At the DD-PBE0 level, wurtzite AlSb [P63mc] (-1.5% biaxial strain in the (0001) plane) shows a computed direct band gap of 1.627 eV. In experiments on unstrained AlSb (F-43m), the smallest direct gap is 2.22 eV (300 K, optical). According to GGA-PBEsol, rhombohedral Sr2SbCl [R-3m] (remark: without LO-TO splitting) has a maximum zone-center phonon frequency (no LO-TO splitting) of 138 1/cm. According to r²SCAN, cubic Sc2RhPd [Fm-3m] has a N(E) within ~0.2 eV of EF of 0.515 states/eV per atom, an average vF of 6.388 10⁵ m/s, an orientationally averaged unscreened plasma frequency of 5.829 eV and an orientation-averaged ρλ product of 9.782 10⁻¹⁶ Ω m². According to PET-OMat-S (machine-learned potential), monoclinic gallium(III) oxide (under biaxial strain of -2.4% in the (100) plane) has an energy relative to the unstrained structure of 9.285 meV per atom and a mean in-plane normal stress in the tension-positive convention of -5.793 GPa. According to GGA-PBEsol, RbSbF6 [R-3] has a lowest zone-center optical phonon frequency (negative if imaginary) of 31.15 1/cm. At the DD-r2SCANH level, Mg2CdZn3O6 [P3m1] (-0.8% biaxial strain in the (10-10) plane) shows a computed energy gap of 4.06 eV. At the SCAN+rVV10 level, Mg2Cd3SeS4 [Cm] (remark: doubtful: it includes the strain energy of another functional's geometry) shows a mixing energy relative to Mg2Cd3Se5 and Mg2Cd3S5 in the Cm structure of 10.94 meV per atom. According to MACE-MPA-0 (machine-learned potential), monoclinic PbCd3S4 [Cm] (under biaxial strain of +2% in the (100) plane) has an energy relative to the unstrained structure of 3.848 meV per atom and a mean in-plane normal stress in the tension-positive convention of 1.074 GPa. At the MACE-MPA-0 (machine-learned potential) level, tetragonal HfZr3P2 [I4mm] (remark: without LO-TO splitting) shows a maximum zone-center phonon frequency (no LO-TO splitting) of 307 1/cm. At the r²SCAN level, rhombohedral SrCaNCl [R-3m] shows an effective mass of electrons of 0.57 m_0. At the GGA-PBEsol level, tetragonal Ta2Co [I4/mcm] (+2% (110) biaxial strain, out-of-plane dimension fixed) shows a lowest zone-center optical phonon frequency (negative if imaginary) of 90.38 1/cm. According to LDA, BaSb2O6 [C2/m] has an enthalpy of formation of -2.13 eV/atom. At the r²SCAN level, Ta4C3Si [Pmm2] shows an enthalpy of formation of -0.11 eV/atom. At the PET-OMat-S+D3(BJ) (machine-learned potential) level, SrCdAsI [R-3m] shows a bulk elastic modulus of 24 GPa. According to PET-OMAD-S (machine-learned potential), orthorhombic TiRhPt [Imm2] (remark: without LO-TO splitting) has a maximum zone-center phonon frequency (no LO-TO splitting) of 214 1/cm. At the r2SCAN+SOC level, hexagonal Ca2Cu2AsSb [P-6m2] shows a V/N of 21.6 Å³/atom. According to r²SCAN, tetragonal Ba2Sc2P2O [I4/mmm] has a lowest zone-center optical phonon frequency (negative if imaginary) of 56.40 1/cm. At the r2SCAN+D3(BJ) level, monoclinic Ba2LaTaO6 [C2/m] (under biaxial strain of -1% in the (001) plane) shows a computed energy gap of 4.14 eV. At the HSE06 level, tetragonal Ca2La2Ir [P4/mmm] (remark: doubtful: it includes the strain energy of another functional's geometry) shows an enthalpy of formation of -0.38 eV/atom. At the MS2 level, cubic IrAu3 [Pm-3m] shows a V/N of 16.3 Å³/atom. According to GGA-PBEsol, trigonal CrZrAs2 [P-3m1] has an enthalpy of formation of -0.66 eV/atom. According to r2SCAN+D3(BJ)-ATM, trigonal KCaBiI6 [P312] has an ε∞ (isotropic average) of 3.851, a static refractive index n(0) averaged over directions of 1.962 and a birefringence n∥ − n⊥ relative to the optic axis of -0.130. At the r²SCAN level, cubic Ba2PSbO6 [Fm-3m] (remark: without LO-TO splitting) shows a maximum zone-center phonon frequency (no LO-TO splitting) of 693 1/cm. At the PBEsol+D3(BJ) level, rhombohedral CsRb2BiF6 [R3] shows a V/N of 21.7 Å³/atom.